Computed values

According to DFT (r2SCAN), NiRhIr in #44 has an interband contribution to ε_2 at 0.5 eV of 220, an interband contribution to ε_2 at 0.75 eV of 134, an interband contribution to ε_2 at 1 eV of 94, an interband contribution to ε_2 at 1.25 eV of 72, an interband contribution to ε_2 at 1.5 eV of 57 and an interband contribution to ε_2 at 2 eV of 33.
At the DFT (r2SCAN) level, Hf3ZrAg2 in #99 shows an interband contribution to ε_2 at 0.5 eV of 30, an interband contribution to ε_2 at 0.75 eV of 39, an interband contribution to ε_2 at 1 eV of 35, an interband contribution to ε_2 at 1.25 eV of 25, an interband contribution to ε_2 at 1.5 eV of 29 and an interband contribution to ε_2 at 2 eV of 19.